First-principles data

[r2SCAN] ScHf3N4 in Cmmm, (021) surface: surface energy = 1.66 J/m2
[r2SCAN] BaZn2Sn2 in P4/nmm, (111) surface: surface energy = 0.67 J/m2
[r2SCAN] Ir2SiZr in No. 63, (010) facet: surface energy = 2.37 J/m2
[r2SCAN] AlFe3Zr2 in No. 194, (20-23) facet: surface energy = 2.32 J/m2
[PBEsol] CuHf4Pd in No. 65, (100) facet: surface energy = 2.06 J/m2
[r2SCAN] Zr2Si in I4/mcm, (321) surface: surface energy = 2.22 J/m2
[r2SCAN+U] NaCeMo2O8 in I-4, (100) surface: surface energy = 0.86 J/m2
[r2SCAN] Ni3P4Sc2 in No. 115, (104) facet, no spin: surface energy = 1.29 J/m2
[r2SCAN] AgFeV2O7 in P-1, (112) surface: surface energy = 0.45 J/m2
[r2SCAN] ZnAl2GeN4 in Pmn21, (210) surface: surface energy = 2.14 J/m2
[r2SCAN] orthorhombic B4Fe, (101) facet: surface energy = 1.81 J/m2
[r2SCAN+rVV10] BLi2O3Rb in No. 62, (210) facet: surface energy = 0.64 J/m2
[r2SCAN] tetragonal MoO4Sr, (001) facet: surface energy = 0.52 J/m2
[r2SCAN] CdZn2S3 in Imm2, (132) surface: surface energy = 0.51 J/m2
[r2SCAN] AgIn5S8 in No. 216, (110) facet: surface energy = 0.52 J/m2
[r2SCAN] Al2Li3Zn in No. 11, (010) facet: surface energy = 0.88 J/m2